Computed values

Pd3 Se2 Tl2 (No. 166), neutral missing Tl atom (V_Tl) (8-fold site), 28-atom cell, chemical potentials of the pure elements by r2SCAN+SOC (remark: doubtful: it includes the strain energy of another functional's geometry) → E_f 1.47 eV
Co4 Ga8 Y1 (No. 139), neutral H interstitial defect (H_i), 26-atom cell, chemical potentials of the pure elements by DFT-LDA (remark: doubtful: it includes the strain energy of another functional's geometry) → E_f -0.33 eV